Q: What does DFT-r2SCAN give for Ti7Pt3 [C2/m]?
A: The volumetric mass density is 9.50 g/cm3, the decomposition energy (negative if stable) is 101 meV/atom, the cohesive energy Ec is 5.63 eV atom⁻¹ and the electronic DOS g(EF) is 0.86 per eV per atom.